First-principles data

gaseous CdF⁺ (singlet, cation of: cadmium monofluoride) was studied in ωB97X-D3(BJ), where its Cd-F distance equals 1.907 Å.